1. Ca3LaAsTe2Se (R3m): G₀W₀@r²SCAN (with r²SCAN's spin-orbit coupling added) minimum vertical band gap from one-shot GW with spin-orbit coupling 2.51 eV, calculated offset of the smallest direct gap above the band gap in G0W0 with SOC 0.56 eV
2. InSiS<sub>3</sub> (P-31m): G₀W₀@r²SCAN (with r²SCAN's spin-orbit coupling added) minimum vertical band gap from one-shot GW with spin-orbit coupling 3.05 eV, calculated offset of the smallest direct gap above the band gap in G0W0 with SOC 0.76 eV
3. LiNbF<sub>6</sub> (R-3): G₀W₀@r²SCAN (with r²SCAN's spin-orbit coupling added) minimum vertical band gap from one-shot GW with spin-orbit coupling 9.75 eV, calculated offset of the smallest direct gap above the band gap in G0W0 with SOC 0.00 eV
4. BiO2 (Pna21): G₀W₀@r²SCAN (with r²SCAN's spin-orbit coupling added) minimum vertical band gap from one-shot GW with spin-orbit coupling 2.48 eV, calculated offset of the smallest direct gap above the band gap in G0W0 with SOC 0.07 eV